We ran MS2 on cubic ordered BaTe₀.₇₅Se₀.₂₅ (Im3̄m, no. 229) (remark: doubtful: it includes the strain energy of another functional's geometry) and found that its energy of mixing from BaTe and BaSe in the Pm-3m structure is 23.40 meV/atom.